Computed values

We ran r2SCAN on cubic GaPdRhTi [F-43m] and found that its volume per atom is 14.6 Å³ per atom.

We ran PET-MAD-S 1.6 (machine-learned potential) on tetragonal BiCu2AgF8 [I-4] (uniaxial [110] strain of -2.4%) and found that its volume per atom is 13.4 Å³ per atom.

When rhombohedral AlGa2B2N5 [R3m] is calculated with TM, the volume per atom is 9.0 Å³ per atom.

We ran r2SCAN+rVV10 on monoclinic Mo8Ni2Ta [C2/m] and found that its volume per atom is 14.9 Å³ per atom.